First-principles data

Q: What does LAK with a full core hole on r2SCAN geometries give for an O atom (of a hydroxyl; neighbours In at 2.23 Å (which has 5 O), In at 2.26 Å (5 O), Zn at 2.37 Å (4 O); H at 0.966 Å; 0.97 Å from the defect) at interstitial H (charge +1; as a hydroxyl; nearest metals In at 2.7 Å, In at 2.8 Å, Zn at 2.9 Å, In at 3.2 Å and In at 3.6 Å) in low-density a-InGaZnO₄ (ρ = 4.75 g/cm³) (broadening of 1 eV, energy axis shifted so the ZnO peak matches experiment) (remark: such values missed their lab check; a learned potential made the glass; includes a lasting rearrangement of the glass)?
A: The O K-edge onset energy (σ = 0.25 Mb) is 532.57 eV, the E_centroid (O K-edge XAS, 528–548 eV) is 538.67 eV, the O K-edge NEXAFS peak position (1st of 3) is 534.4 eV, the absorption peak position E_peak at the O K edge (peak 2 of 3) is 539.0 eV and the O K-edge absorption peak energy (3rd of 3 peaks) is 541.3 eV.